GGA-PBEsol gives the (100) surface of MgZn2O3 [C2] (14.5 Å film) a surface energy γ of 1.22 J/m².
HSE gives a sheet of Sn2Ge2Te5Se3 (remark: doubtful: this k-mesh is coarse for a metal) a WF of 5.21 eV.
PET-OMat-S (machine-learned potential) predicts that orthorhombic TiMo2 [Fmmm, no. 69] has a formation energy per atom of -0.07 eV/atom.
GGA-PBE predicts that dhcp palladium ((0001) biaxial strain, ε∥ = +1%) (remark: doubtful) has a near-Fermi-level density of states (DOS, window half-width ≈ 0.4 eV) of 1.699 states/eV per atom.
GGA-PBE gives HfGeSiN4 [I212121] a V/N of 11.5 A^3/atom.
GGA-PBEsol gives the (110) orthorhombic RuCuAl2 surface [Cmme, no. 67] (4.3-Å-thick slab) a surface energy γ of 1.80 J/m².
r²SCAN predicts that a Ga_Al× center (site 2 of 2) in orthorhombic GaAl2N3 [Cmc21, no. 36] (vs. pure elements, 48 atoms/cell) has a formation energy of 1.98 eV.
GGA-PBE gives the (100) surface of YFe2B2 [I4/mmm] (5.4 Å film) a surface energy γ of 2.59 J/m².